Simulation summary

RbVMnO6 in Imma, #74 / HSEsol / calculated energy band gap: 0.00 eV
GeSi2N4 in Cc, -1% biaxial strain in the (010) plane / HSE06@PBE / calculated energy band gap: 4.67 eV
SiS2 in P42/nmc / PBE+D3(BJ) / calculated energy band gap: 1.51 eV
MnFe6Co in I4/mmm, #139 / GGA-PBEsol / calculated energy band gap: 0.00 eV
wurtzite GaN in P63mc, #186, +4.5% [1-100]/[0001] shear strain / GGA-PBEsol / calculated energy band gap: 1.78 eV [measured: unstrained GaN (P63mc): band gap 3.44 eV (direct)]
berndtite (SnS2) in P-3m1, #164, +2.25% [11-20]/[0001] shear strain / GW (G₀W₀@PBE) (remark: doubtful: the k-points may have missed a band edge, or a crossing of bands) / calculated energy band gap: 1.98 eV [measured: SnS2 (P-3m1): band gap 2.1 eV (n-type)]
ScAl5N6 in C2/m, #12, -2% uniaxial deformation along [010] / HSE06 / calculated energy band gap: 3.90 eV
SnSiC2 in P-4m2, #115 / HSE06 / calculated energy band gap: 1.99 eV